Calculated properties

- amorphous phase of In-Ga-Zn-O with 3:1:2 cation stoichiometry, Zn atom (bonded to 4 O at 1.92 to 2.04 Å), non-defective cell, melt-quench realization 1: LAK on r2SCAN geometries (remark: such values missed their lab check; a learned potential made the glass) quadrupole coupling C_Q of ⁶⁷Zn 16.5 MHz